DFT results

formula  system  method  remark  d_Hf-F (new bond, product state) [Å]  d_Cl-Hf (new bond, product state) [Å]
amorphous HfO2 with 6.7 F per nm²  reaction HfCl4 → HfCl3* + Cl*, 1.19 nm² cell  r2SCAN+rVV10  one patch of a glass that a learned potential made; the slab has a lower form  2.09  2.41